According to DFT (r2SCAN), SrAgAuGa2 (Imm2) has an elastic constant (C11) of 99.3 GPa, an elastic constant (C12) of 34.9 GPa, an elastic constant (C13) of 62.8 GPa, an elastic constant (C22) of 112 GPa, an elastic constant (C23) of 61.3 GPa and an elastic constant (C33) of 94.1 GPa.
According to DFT (r2SCAN), Ba$_{3}$ScAl$_{2}$O$_{8}$ (C2/m) has an elastic constant (C46) of -6.2 GPa.
According to DFT (r2SCAN), CuSeO$_{3}$ (Pbca) has an elastic constant (C11) of 180 GPa, an elastic constant (C12) of 62.5 GPa, an elastic constant (C13) of 26.6 GPa, an elastic constant (C22) of 209 GPa, an elastic constant (C23) of 19.9 GPa and an elastic constant (C33) of 63.0 GPa.
At the r2SCAN+rVV10 level, Zr2Se3S (Pmn21) shows an elastic constant (C44) of 6.6 GPa, an elastic constant (C55) of 7.0 GPa and an elastic constant (C66) of 47.1 GPa.
At the DFT (r2SCAN) level, Zr5NbFe4 (P4/mmm) shows an elastic constant (C11) of 223 GPa, an elastic constant (C12) of 67.2 GPa, an elastic constant (C13) of 78.2 GPa, an elastic constant (C33) of 197 GPa, an elastic constant (C44) of 38.4 GPa and an elastic constant (C66) of 36.6 GPa.
According to DFT (r2SCAN), LaRh$_{2}$Si (Cmcm) has an elastic constant (C11) of 203 GPa, an elastic constant (C12) of 105 GPa, an elastic constant (C13) of 106 GPa, an elastic constant (C22) of 188 GPa, an elastic constant (C23) of 117 GPa and an elastic constant (C33) of 207 GPa.
At the DFT (r2SCAN) level, SrSnO$_{3}$ (R$\bar{3}$) shows an elastic constant (C11) of 224 GPa, an elastic constant (C12) of 120 GPa, an elastic constant (C13) of 73.2 GPa, an elastic constant (C33) of 163 GPa, an elastic constant (C44) of 49.1 GPa and an elastic constant (C14) of 6.7 GPa.
According to DFT (r2SCAN), La$_{2}$Ru$_{2}$CP$_{2}$ (C2/m) has an elastic constant (C46) of 0.9 GPa.